Computed values

[DFT-r2SCAN] ZrRuAs (Pnma): unscreened plasma frequency = 2.84 eV, Fermi velocity v_F (rms) = 2.84 ×10⁵ m/s, ρλ = 18.4 ×10⁻¹⁶ Ω m², min. plasma freq. = 2.46 eV, maximum Drude plasma frequency = 3.31 eV, resistivity × MFP along the best axis = 14.6 ×10⁻¹⁶ Ω m²
[DFT-r2SCAN] LaCo5P3 (No. 63): unscreened plasma frequency = 2.11 eV, Fermi velocity v_F (rms) = 2.32 ×10⁵ m/s, ρλ = 28.6 ×10⁻¹⁶ Ω m², min. plasma freq. = 1.76 eV, maximum Drude plasma frequency = 2.48 eV, resistivity × MFP along the best axis = 21.3 ×10⁻¹⁶ Ω m²
[DFT-r2SCAN] NiRh (No. 12): unscreened plasma frequency = 5.87 eV, Fermi velocity v_F (rms) = 3.65 ×10⁵ m/s, ρλ = 5.91 ×10⁻¹⁶ Ω m², min. plasma freq. = 4.85 eV, maximum Drude plasma frequency = 6.85 eV, resistivity × MFP along the best axis = 4.54 ×10⁻¹⁶ Ω m²
[r2SCAN+U] K2NiF4-type Sr2CoO4: unscreened plasma frequency = 2.45 eV, Fermi velocity v_F (rms) = 5.73 ×10⁵ m/s, ρλ = 47.6 ×10⁻¹⁶ Ω m², min. plasma freq. = 0.70 eV, maximum Drude plasma frequency = 2.95 eV, resistivity × MFP along the best axis = 32.7 ×10⁻¹⁶ Ω m²
[DFT-r2SCAN] LaAuZn3 (No. 63): unscreened plasma frequency = 3.89 eV, Fermi velocity v_F (rms) = 3.69 ×10⁵ m/s, ρλ = 13.9 ×10⁻¹⁶ Ω m², min. plasma freq. = 3.49 eV, maximum Drude plasma frequency = 4.33 eV, resistivity × MFP along the best axis = 11.1 ×10⁻¹⁶ Ω m²
[DFT-r2SCAN] Y5SbS4 (No. 71): unscreened plasma frequency = 4.85 eV, Fermi velocity v_F (rms) = 6.90 ×10⁵ m/s, ρλ = 15.6 ×10⁻¹⁶ Ω m², min. plasma freq. = 3.92 eV, maximum Drude plasma frequency = 5.66 eV, resistivity × MFP along the best axis = 12.2 ×10⁻¹⁶ Ω m²
[DFT-r2SCAN] CaScMgIn (No. 216): unscreened plasma frequency = 2.76 eV, Fermi velocity v_F (rms) = 3.72 ×10⁵ m/s, ρλ = 25.7 ×10⁻¹⁶ Ω m²
[DFT-r2SCAN] Y3Co2Au (P4/mmm): unscreened plasma frequency = 3.55 eV, Fermi velocity v_F (rms) = 4.57 ×10⁵ m/s, ρλ = 19.6 ×10⁻¹⁶ Ω m², min. plasma freq. = 2.05 eV, maximum Drude plasma frequency = 4.10 eV, resistivity × MFP along the best axis = 15.2 ×10⁻¹⁶ Ω m²